Computed values

| Formula | Theory | Remark | Segregation energy from the same defect in bulk TiN (negative if bound) [eV] |
|---|---|---|---|
| diffusion of the O interstitial or interstitialcy along the Σ17 (410)[001] symmetric tilt grain boundary in rock-salt TiN | DFT-PBEsol | not checked against measurements | -5.78 |